r2SCAN+rVV10 gives TaCl₅ on Si(111) whose top Si atoms each carry one CH₃ (coverage 0.87 per nm², intact) (remark: the gap nearly closes, so it's sensitive to the cell and method) a deformation energy of the surface of 0.00 eV, a deformation energy of the adsorbate of 0.10 eV, an interaction energy of the deformed adsorbate and surface of -0.51 eV, a nonlocal dispersion term of the adsorption energy of -0.33 eV, a zero-point energy change on adsorption of 0.01 eV and a highest harmonic wavenumber of the adsorbate of 427 cm-1.
r2SCAN+rVV10 predicts that ZnEt2 adsorbed on bare TiN(111), ending in Ti (coverage 0.68 per nm², intact) (remark: the slab's magnetism is unchecked; the slab's magnetism is probably much exaggerated; at best metastable, as a reacted form is lower in r2SCAN+rVV10) has a deformation energy of the surface of 0.19 eV, a deformation energy of the adsorbate of 4.02 eV, an interaction energy of the deformed adsorbate and surface of -6.80 eV and a nonlocal dispersion term of the adsorption energy of -0.65 eV.
r2SCAN+rVV10 predicts that Co(MeCp)2 adsorbed on bare Cu(111) (coverage 1.14 per nm², intact) has a deformation energy of the surface of 0.00 eV, a deformation energy of the adsorbate of 0.14 eV, an interaction energy of the deformed adsorbate and surface of -1.39 eV and a nonlocal dispersion term of the adsorption energy of -0.61 eV.
r2SCAN+rVV10 predicts that N2 adsorbed on bare monoclinic HfO2(-111) (coverage 0.76 per nm², intact) has a deformation energy of the surface of 0.02 eV, a deformation energy of the adsorbate of 0.00 eV, an interaction energy of the deformed adsorbate and surface of -0.42 eV, a nonlocal dispersion term of the adsorption energy of -0.12 eV, a zero-point energy change on adsorption of 0.04 eV and a highest harmonic wavenumber of the adsorbate of 2435 cm-1.
r2SCAN+rVV10 gives CO on free-standing monolayer MoS₂ with 1/16 of the top-layer S atoms removed (coverage 0.72 per nm², intact) (remark: not fully relaxed) a deformation energy of the surface of 0.13 eV, a deformation energy of the adsorbate of 0.18 eV, an interaction energy of the deformed adsorbate and surface of -1.49 eV, a nonlocal dispersion term of the adsorption energy of -0.22 eV, a zero-point energy change on adsorption of 0.05 eV and a highest harmonic wavenumber of the adsorbate of 1719 cm-1.
r2SCAN+rVV10 predicts that AlHMe2 adsorbed on hydroxylated monoclinic ZrO2(-111), with 4.5 bridging OH per nm² (coverage 0.75 per nm², intact) (remark: a bond of the surface opens) has a deformation energy of the surface of 0.98 eV, a deformation energy of the adsorbate of 1.67 eV, an interaction energy of the deformed adsorbate and surface of -5.34 eV and a nonlocal dispersion term of the adsorption energy of -0.33 eV.
r2SCAN+rVV10 predicts that Ta(NMe2)5 adsorbed on amorphous Al2O3 with 7.2 F per nm² (coverage 0.45 per nm², intact) (remark: partly dissociated, with a bond stretched by over 18%; one small patch, and a learned potential made the glass; the surface is metastable, as it has a lower form; a bond of the surface opens) has a deformation energy of the surface of 2.09 eV, a deformation energy of the adsorbate of 1.58 eV, an interaction energy of the deformed adsorbate and surface of -5.80 eV and a nonlocal dispersion term of the adsorption energy of -0.79 eV.
r2SCAN+rVV10 gives octafluorocyclobutane adsorbed on Ru(0001), with a quarter layer of O in hcp hollows (2×2) (coverage 0.99 per nm², intact) a deformation energy of the surface of 0.01 eV, a deformation energy of the adsorbate of 0.01 eV, an interaction energy of the deformed adsorbate and surface of -0.55 eV and a nonlocal dispersion term of the adsorption energy of -0.40 eV.
r2SCAN+rVV10 gives AlMe3 adsorbed on Si0.5Ge0.5(100), with OH on each dimer's Si and H on its Ge, on alternate sides of the row (coverage 0.82 per nm², intact) (remark: one random arrangement of the alloy; at best metastable, as a reacted form is lower in r2SCAN+rVV10) a deformation energy of the surface of 0.14 eV, a deformation energy of the adsorbate of 0.25 eV, an interaction energy of the deformed adsorbate and surface of -1.81 eV and a nonlocal dispersion term of the adsorption energy of -0.32 eV.
r2SCAN+rVV10 gives benzaldehyde adsorbed on β-Si3N4(0001) with 6.0 NH2 and 6.0 NH per nm² (coverage 0.67 per nm², intact) a deformation energy of the surface of 0.04 eV, a deformation energy of the adsorbate of 0.01 eV, an interaction energy of the deformed adsorbate and surface of -0.61 eV and a nonlocal dispersion term of the adsorption energy of -0.29 eV.
r2SCAN+rVV10 gives RuCp2 adsorbed on fluorinated rutile TiO2(110), with 5.2 terminal F and 5.2 bridging F per nm² (coverage 0.87 per nm², intact) (remark: the gap nearly closes, so it's sensitive to the cell and method; the surface is metastable, as it has a lower form) a deformation energy of the surface of 0.19 eV, a deformation energy of the adsorbate of 0.02 eV, an interaction energy of the deformed adsorbate and surface of -1.23 eV and a nonlocal dispersion term of the adsorption energy of -0.43 eV.
r2SCAN+rVV10 predicts that BCl₃ adsorbed on W(110)-(2×1)-O with 0.5 ML O in threefold hollows (coverage 0.88 per nm², intact) (remark: at best metastable, as a reacted form is lower in r2SCAN+rVV10) has a deformation energy of the surface of 0.74 eV, a deformation energy of the adsorbate of 2.11 eV, an interaction energy of the deformed adsorbate and surface of -3.85 eV, a nonlocal dispersion term of the adsorption energy of -0.52 eV, a zero-point energy change on adsorption of 0.02 eV and a highest harmonic wavenumber of the adsorbate of 964 cm-1.
r2SCAN+rVV10 gives HfCl₄ adsorbed on α-cristobalite SiO₂(101) with a mixed termination of 2.4 trimethylsiloxy and 2.4 OH nm⁻² (coverage 0.61 per nm², intact) (remark: distant slab atoms move, so it may depend on the cell's size; one of several forms of this termination) a deformation energy of the surface of 0.53 eV, a deformation energy of the adsorbate of 0.65 eV, an interaction energy of the deformed adsorbate and surface of -2.16 eV, a nonlocal dispersion term of the adsorption energy of -0.68 eV, a zero-point energy change on adsorption of 0.02 eV and a highest harmonic wavenumber of the adsorbate of 392 cm-1.
r2SCAN+rVV10 gives NH3 adsorbed on bare β-Ga2O3(010) (coverage 0.73 per nm², intact) (remark: the surface is metastable, as it has a lower form) a deformation energy of the surface of 0.37 eV, a deformation energy of the adsorbate of 0.03 eV, an interaction energy of the deformed adsorbate and surface of -2.41 eV, a nonlocal dispersion term of the adsorption energy of -0.14 eV, a zero-point energy change on adsorption of 0.13 eV and a highest harmonic wavenumber of the adsorbate of 3576 cm-1.
r2SCAN+rVV10 predicts that Al(NMe2)3 adsorbed on bare Ge(100), with buckled dimers (p(2×2)) (coverage 0.78 per nm², intact) has a deformation energy of the surface of 0.86 eV, a deformation energy of the adsorbate of 2.63 eV, an interaction energy of the deformed adsorbate and surface of -6.26 eV and a nonlocal dispersion term of the adsorption energy of -0.66 eV.
r2SCAN+rVV10 predicts that acetic acid adsorbed on AlN(0001), with NH2 on three in four of the top Al atoms and NH3 on the rest (coverage 1.00 per nm², intact) (remark: the slab has an unscreened polarization field; at best metastable, as a reacted form is lower in r2SCAN+rVV10) has a deformation energy of the surface of 0.14 eV, a deformation energy of the adsorbate of 0.11 eV, an interaction energy of the deformed adsorbate and surface of -0.88 eV and a nonlocal dispersion term of the adsorption energy of -0.18 eV.
r2SCAN+rVV10 predicts that O₂ adsorbed on unsupported graphene (coverage 0.77 per nm², intact) has a deformation energy of the surface of 0.00 eV, a deformation energy of the adsorbate of 0.00 eV, an interaction energy of the deformed adsorbate and surface of -0.12 eV, a nonlocal dispersion term of the adsorption energy of -0.08 eV, a zero-point energy change on adsorption of 0.01 eV and a highest harmonic wavenumber of the adsorbate of 1598 cm-1.
r2SCAN+rVV10 gives adsorption of H₂O on fluorinated wurtzite ZnO(0001) carrying 5.6 bridging F per square nanometre (coverage 0.92 per nm², intact) (remark: the slab has an unscreened polarization field; a bond of the surface opens) a deformation energy of the surface of 0.40 eV, a deformation energy of the adsorbate of 0.03 eV, an interaction energy of the deformed adsorbate and surface of -1.58 eV, a nonlocal dispersion term of the adsorption energy of -0.11 eV, a zero-point energy change on adsorption of 0.13 eV and a highest harmonic wavenumber of the adsorbate of 3459 cm-1.
r2SCAN+rVV10 gives SiMe3(NHSiMe3) adsorbed on Ir(111), with a quarter layer of O in fcc hollows (2×2) (coverage 0.98 per nm², intact) a deformation energy of the surface of 0.05 eV, a deformation energy of the adsorbate of 0.18 eV, an interaction energy of the deformed adsorbate and surface of -1.47 eV and a nonlocal dispersion term of the adsorption energy of -0.82 eV.
r2SCAN+rVV10 gives AlMe3 adsorbed on GaN(10-10), with one OH on each top Ga and one H on each top N (coverage 1.01 per nm², intact) a deformation energy of the surface of 0.34 eV, a deformation energy of the adsorbate of 0.37 eV, an interaction energy of the deformed adsorbate and surface of -2.26 eV and a nonlocal dispersion term of the adsorption energy of -0.37 eV.
r2SCAN+rVV10 predicts that EtI adsorbed on bare monoclinic WO3(001) (coverage 0.92 per nm², intact) has a deformation energy of the surface of 0.12 eV, a deformation energy of the adsorbate of 0.00 eV, an interaction energy of the deformed adsorbate and surface of -0.95 eV and a nonlocal dispersion term of the adsorption energy of -0.36 eV.